Compound, Case, Theory, Remark, Result
methylated amorphous SiO2 with 2.8 × 10¹⁴ Si-CH3/cm² and 1.4 × 10¹⁴ OH/cm² (SiOCH model), "reaction O-H* + CoCp(CO)2 → O-Co(CO)2* + CpH (CoCp(CO)2 = dicarbonyl(cyclopentadienyl)cobalt), 1.45 nm² cell, gas at 10 Pa", transition-state theory on HSE06-D3(BJ)//r2SCAN+rVV10, r2SCAN+rVV10 missed its lab check on sticking probabilities; one patch of a glass that a learned potential made; the slab may have a lower form, "Arrhenius activation energy for reaction from the adsorbed state (250 °C) 1.73 eV; log10 of the rate constant from the adsorbed state in s⁻¹ at 250 °C -4.1; log10 kr (reverse reaction, kr in s⁻¹) at 250 °C 9.9; decadic logarithm of the reaction probability per incident molecule at 250 °C -14.9"
amorphous Si3N4 with 4.3×10¹⁴ cm⁻² NH2 and 4.3×10¹⁴ cm⁻² NH, "reaction N-H* + Hf(NEtMe)4 → N-Hf(NEtMe)3* + HNEtMe (Hf(NEtMe)4 = tetrakis(ethylmethylamido)hafnium) at a full inhibitor layer of acetic acid (bound by AcOH + NH2* → C2H3O2* + NH3; 4.3 per nm²), less one molecule per cell,, 1.16 nm² cell, gas at 10 Pa", transition-state theory on r2SCAN+rVV10, not checked against measurements; crowded by its periodic images; its edge-sharing tetrahedra may be unusually reactive; one patch of a glass that a learned potential made; the slab has a lower form; with estimated vibrations, "Arrhenius activation energy for reaction from the adsorbed state (250 °C) 1.27 eV; log₁₀ of the Arrhenius prefactor for the surface reaction starting from the adsorbed state, in s⁻¹, at 250 °C 13.1; log10 of the rate constant from the adsorbed state in s⁻¹ at 250 °C 0.9"
a-Al2O3 (7.2 OH/nm²), "reaction [CH3S]* + MoCl5 → Cl* + [CH3S]MoCl4 at a full inhibitor layer of methanethiol (bound by MeSH + OH* → CH3S* + H2O; 4.5 per nm²), less one molecule per cell,, 1.11 nm² cell, gas at 10 Pa", transition-state theory on r2SCAN+rVV10, not checked against measurements; an unconfirmed saddle; one patch of a glass that a learned potential made; the slab has a lower form; with estimated vibrations, "Arrhenius activation energy for reaction from the adsorbed state (400 °C) 0.45 eV; log₁₀ of the Arrhenius prefactor for the surface reaction starting from the adsorbed state, in s⁻¹, at 400 °C 13.2; log10 of the rate constant from the adsorbed state in s⁻¹ at 400 °C 9.9; log10 kr (reverse reaction, kr in s⁻¹) at 400 °C 9.4; decadic logarithm of the reaction probability per incident molecule at 400 °C 0.0"